| compound | space group | system | method | cleavage energy [J/m2] |
|---|---|---|---|---|
| alpha-mercury(II) iodide | - | ultrathin sheet, 2-layer stack | PBE+D3(BJ) | 0.2 |
| SnSTe | P3m1, No. 156 | ultrathin sheet, 2-layer stack | r2SCAN+D3(BJ) | 0.3 |
| InGaS$_2$ | P-3m1, No. 164 | ultrathin sheet, 3-layer stack | r2SCAN+D3(BJ) | 0.3 |
| In$_4$Te$_2$SeS | Cm, No. 8 | ultrathin sheet, layer number N = 1 | r2SCAN+D3(BJ) | 0.2 |
| ZrSSe | P-3m1, No. 164 | ultrathin sheet, 3-layer stack | rev-vdW-DF2 | 0.4 |
| HfSnS$_2$Se$_2$ | Pm, No. 6 | ultrathin sheet, layer number N = 1 | PBE+D3(BJ) | 0.3 |
| diarsenic trioxide | Fdd2, No. 43 | ultrathin sheet, layer number N = 1 | PBE+D2 | 0.2 |
| BiSb$_3$Te$_6$ | Cm, No. 8 | ultrathin sheet, 2-layer stack | LDA | 0.4 |
| 2H-WTe2 | P63/mmc | sheet, 4 layers | rev-vdW-DF2 | 0.4 |
| monoclinic indium(II) selenide | - | ultrathin sheet, 4-layer stack | PET-MAD-S 1.6+D3(BJ) (machine-learned potential) | 0.4 |
| BiSbSe$_3$ | R3m, No. 160 | ultrathin sheet, layer number N = 1 | PBE+D3(BJ) | 0.4 |
| ReSTe | R3m, No. 160 | ultrathin sheet, 3-layer stack | r2SCAN+rVV10+SOC | 0.5 |